Simulation summary

When cubic diamond (Fd-3m) with 0.781% substitution of C by Ga (dopant density 1.4×10²¹ cm⁻³) (periodic array of neutral dopants, at the undoped r2SCAN lattice, no spin-orbit coupling) is calculated with LAK on r²SCAN geometries (remark: not checked against measurements; its carriers are neither clearly free nor bound; the valence band edge is ill-defined), the theoretical centre of gravity of the minority-spin impurity band in the band gap above the top of the valence band is 0.41 eV, the theoretical lower edge of the minority-spin impurity band in the gap relative to the VBM is 0.23 eV, the theoretical upper edge of the minority-spin impurity band in the gap, measured from the valence band maximum is 0.66 eV, the electron filling of the in-gap impurity band (minority spin) is 58 %, the weight of the minority-spin in-gap impurity states on the Ga site is 21 % and the percentage of the dopant-induced minority-spin band in the gap residing on the atoms next to gallium is 30 %.
When the gas-phase proton-transfer reaction Ti(CH3)Cl3 + HI → Ti(CH3)Cl2I + HCl is calculated with ωB97X-D3(BJ), the entropy change of the reaction at 298 K and 1 bar is 6.4 J/(mol K) and the ΔZPVE from reactants to products is 1.9 kJ mol⁻¹.